Computed values

formula, symmetry, functional, remark, excess enthalpy over a mechanical mixture of Imm2 Pb3Sn2Se2Te3 and Imm2 Pb3Sn2S2Te3 [meV atom⁻¹]
Pb3Sn2SeSTe3, C2, HSE06, doubtful: it includes the strain energy of another functional's geometry, 0.490